Computed values

We ran DFT-PBEsol on Ca<sub>2</sub>N<sub>2</sub>I (space group C2/c) and found that its mean atomic volume is 19.4 Å^3/atom.

We ran DFT-HSE06 on PdSrO<sub>3</sub> (space group P6<sub>3</sub>/mmc) and found that its mean atomic volume is 13.5 Å^3/atom.